* cubic Ta3Si (tantalum silicide) (Pm-3m): PBEsol electronic DOS in a window of about ±0.2 eV centered on the Fermi energy 0.969 states/eV per atom, Fermi velocity averaged over the Fermi surface 3.118 10⁵ m/s, direction-averaged Drude plasma frequency 4.973 eV, ρ × λ (directional average) 8.380 10⁻¹⁶ Ω m²
* rhombohedral TlNiF6 (thallium nickel fluoride) (R-3): AM05 calculated energy band gap 0.00 eV